Within r²SCAN+rVV10, SrHfBi2 (R-3m) is found to have a ρλ figure of merit along the worst transport axis of 86.8 ×10⁻¹⁶ Ω m².
Within r2SCAN meta-GGA, the 99Ru Mössbauer spectrum of YRuPtGe$_2$ (I-4m2, No. 119) is found to have a Ru Mössbauer isomer shift with respect to ruthenium metal of -0.56 mm/s, a ruthenium nuclear quadrupole coupling e²Qq of -0.33 mm/s, a principal component of the electric field gradient at the ruthenium site of -4.26 ×10²¹ V/m² and an asymmetry parameter of the electric field gradient at Ru of 0.00.
Cs$_2$VPoSe$_2$ (C2/m, No. 12) was studied in r²SCAN+rVV10, where its total magnetic moment per atom equals 0.0 Bohr magnetons per atom.
Sr$_6$Ga$_2$RuO$_{12}$ (C2/m, No. 12) was studied in r2SCAN meta-GGA, where its Ga 4s PDOS per atom integrated over occupied states equals 0.5, its DOS-weighted average of E − E$_{VBM}$ over occupied Ga 4s states equals -5.91 eV, its Ga 4p PDOS per atom integrated over occupied states equals 0.7, its DOS-weighted average of E − E$_{VBM}$ over occupied Ga 4p states equals -3.56 eV, its Ru 4d PDOS per atom integrated over occupied states equals 5.5 and its DOS-weighted average of E − E$_{VBM}$ over occupied Ru 4d states equals -4.68 eV.